First-principles data

With HISS, we obtain for a (100) slab of BiGe2HfO8 (about 10 Å thick) a density of states within about 0.2 eV of the Fermi energy of 0.157 states/eV per atom.

Calculations on Ba substituting for K in KH3O2 [P21/c] (1 in 8) with optB88-vdW (remark: doubtful: it includes the strain energy of another functional's geometry) yield a substitution energy of 0.8 eV.